First-principles data

cubic CrMnFeGe (F-43m)
functional: r2SCAN
Cr 3d PDOS at E_F (states/eV/Cr atom): 0.52
Mn 3d PDOS at E_F (states/eV/Mn atom): 0.30
Fe 3d PDOS at E_F (states/eV/Fe atom): 1.31
Ge 4s PDOS at E_F (states/eV/Ge atom): 0.017
Ge 4p PDOS at E_F (states/eV/Ge atom): 0.14

CsLuCuSe3 (P21/m)
functional: r2SCAN+rVV10
mean atoms-in-molecules (AIM) basin volume for Cs: 36.6 Å^3
mean atoms-in-molecules (AIM) basin volume for Lu: 14.3 Å^3
mean atoms-in-molecules (AIM) basin volume for Cu: 13.6 Å^3
mean atoms-in-molecules (AIM) basin volume for Se: 34.4 Å^3

orthorhombic Zr2Ni3P3 (Pnma)
functional: r2SCAN
ħω_p: 2.32 eV
rms Fermi velocity ⟨v_F²⟩^(1/2): 2.52 ×10⁵ m/s
resistivity–mean free path product (ρλ): 24.8 ×10⁻¹⁶ Ω m²
smallest principal plasma frequency: 2.10 eV
largest principal plasma frequency: 2.59 eV
ρ_0λ along the best axis: 20.2 ×10⁻¹⁶ Ω m²

trigonal CsW3Cl9 (P-3)
functional: r2SCAN+U+rVV10
nearest-neighbour W–Cl distance: 2.41 Å
nearest-neighbour Cs–Cl distance: 3.50 Å

monoclinic V2Se3 (C2/m)
functional: r2SCAN+rVV10
bandgap pressure coefficient α_P: -41.6 meV/GPa
calculated band gap volume deformation potential: 1.30 eV
calculated slope of the minimum direct gap vs. ln(V/V_0): 0.59 eV
volume scaling exponent of the magnetic moment: 1.22
bulk modulus under hydrostatic loading: 31.3 GPa

orthorhombic Y2Rh4Sn3 (Cmce)
functional: r2SCAN
volume-normalized absorption cross section of a small nanosphere in water (400–700 nm): 18 μm²/μm³
volume-normalized absorption cross section of a small nanosphere in water (700–1350 nm): 5.8 μm²/μm³

tetragonal Rb2MnBr5 (I4mm)
functional: r2SCAN+U+rVV10 shifted to the HSE06 gap
long-wavelength limit of the optical refractive index n_∞: 2.19
high-frequency dielectric constant ε_∞: 4.79
index of refraction at 589 nm: 1.49
long-wavelength birefringence: 0.436
birefringence (λ = 589 nm): 0.093
photon energy at which the direct absorption coefficient reaches 1 μm⁻¹: 1.38 eV

Rb2LiGaSb2 (Ibam)
functional: r2SCAN+rVV10
calculated minimum vertical band gap in the presence of SOC: 0.68 eV